{"compound": "AgBO2 (silver metaborate)", "space_group": "Cc", "method": "AMSET (on r2SCAN's bands)", "electron mobility in the photodiode [cm²/Vs]": 7.8, "μ_p in the photodiode [cm²/Vs]": 4.3}
{"compound": "intermetallic Ba4Cu4Sn19", "space_group": "I-43m", "method": "r2SCAN+rVV10", "net magnetization [μ_B/atom]": 0.00}
{"compound": "rubidium bismuth oxide RbBiO2", "space_group": "Pbcm", "method": "r2SCAN+rVV10", "mass density [g/cm3]": 6.21, "formation energy ΔE_cp relative to the most competing phases [meV per atom]": 64, "atomisation energy per atom [eV per atom]": 3.72}
{"compound": "Zr5ReOs4", "space_group": "C2/m", "method": "phonons alone in r2SCAN, at 300 K", "electron mean free path λ at room temperature (r2SCAN) [nm]": 56.1}